## boron-decorated Σ5(310) boundary of cobalt
Our DFT code (PBE) results
mean solute segregation energy: -1.50 eV per solute
embrittlement energy: -0.600 eV per solute
segregation energy E_seg of the most weakly bound solute atom: -1.50 eV
grain boundary excess volume per unit area: 0.374 Å

## orthorhombic PrRu2B2 [Fddd, orthorhombic]
r2SCAN results
remark: 4f levels left out
calculated bandgap energy: 0.0 eV

## tetragonal HfPdPb [P4mm, tetragonal]
r²SCAN+rVV10 results
formation energy per atom: -0.4 eV atom⁻¹

## NiIn2 [I4/mmm]
r2SCAN results
volume per atom: 19 Å³ per atom

## tetragonal BaPdGe3 [I4mm, tetragonal]
r²SCAN+rVV10 results
volume per atom: 21 Å³ per atom

## orthorhombic Li2PO2N [Cmc21, orthorhombic]
r2SCAN results
volume per atom: 10 Å³ per atom

## CdHfO3 [R3c]
HSE06 results
calculated minimum direct band gap: 4.05 eV

## Si: the Si(001) surface with 3 F added, structure b0271a
r2SCAN results
energy change from the start: -1.42 eV

## threefold vacancy beside La in HfO2 at Δμ(O) = −4.4 eV
HSE06 results
remark: Fermi level 2 eV below the conduction edge
defect formation energy (DFE): 2.80 eV

## CH3NH2 at a Si dimer site on +1%-strained Si(100)
CCSD(T) embedded in MP2 results
binding energy for molecular adsorption: 1.43 eV
hydrogen transfer barrier ΔE‡: 0.764 eV
E_b (dissociated molecule): 2.61 eV
stabilization of the dissociated state relative to the intact adsorbate: 1.18 eV

## hexagonal TmAuSi [P-6m2, hexagonal], (0001) facet
r2SCAN results
E_vac − E_F: 2.5 eV

## Ba2ZnP2 [Ibam]
DD-RSH-CAM with spin-orbit coupling results
calculated bandgap difference (lowest direct − fundamental, DD-RSH-CAM): 0.14 eV

## 1.13 µm of Ga2AsP, doped to 1e15 cm⁻³
VASP (mBJ) results
V_BD: 52.3 V
electron drift velocity v_d at breakdown: 0.573 10⁷ cm/s
field at which the hole ionization coefficient β equals 10⁴ cm⁻¹: 0.468 MV/cm

## hexagonal CoNiSi [P-62m, hexagonal]
r2SCAN results
density: 7.55 g/cm^3
cohesive energy: 5.04 eV atom⁻¹
Fermi-level density of states: 0.444 per eV per atom

## orthorhombic RhCuGa2 [Cmme, orthorhombic], (110) facet
r2SCAN results
E_vac − E_F: 4.7 eV

## tetragonal Hf3VGeBi [P4/nmm, tetragonal], (001) facet
r²SCAN+rVV10 results
γ_surf: 0.3 J m-2

## rhombohedral ScAlCO [R-3m, rhombohedral]
HSE06 results
calculated bandgap energy: 1.2 eV

## hexagonal Os3IrB4 [P-6m2, hexagonal]
r2SCAN results
density: 16.09 g/cm^3
cohesive energy: 7.27 eV atom⁻¹
Fermi-level density of states: 0.25 per eV per atom

## monoclinic Pt2I3Cl [P21, monoclinic]
r2SCAN results
volume per atom: 33 Å³ per atom

## LuOs2AlC [Cmcm]
r2SCAN results
net spin moment: 0.0 Bohr magnetons per atom

## boron-decorated Σ5(310) boundary of iridium
Our DFT code (PBE) results
grain boundary energy (GBE): 0.456 J m-2
mean solute segregation energy: -1.62 eV per solute
embrittlement energy: 0.255 eV per solute
segregation energy E_seg of the most weakly bound solute atom: -1.62 eV

## trigonal HfSnGeS6 [P312, trigonal], (0001) facet
HSE06, with the vacuum from r²SCAN+rVV10 results
IP_HSE06: 7.16 eV
EA (HSE06, most stable surface): 5.71 eV

## Cd-doped (10^20.3 cm⁻³) GaAs alloyed with 50% GaSb and grown at 700 °C with an anion share of 0.8
VASP (PBEsol with hybrid band edges) results
log₁₀ of the hole density in cm⁻³: 20.17
log10 concentration at the solubility limit (at./cm³): 19.49
dopant chemical potential relative to saturation: 0.319 eV

## LiBeAs [P4/nmm]
r²SCAN+rVV10 results
formation energy per atom: -0.6 eV atom⁻¹